Crystal; Symmetry; Functional; Mean density of states in a window of roughly ±0.4 eV centred on E_F [states/eV per atom]
HfTa2W8; C2/m; DFT (r2SCAN); 0.502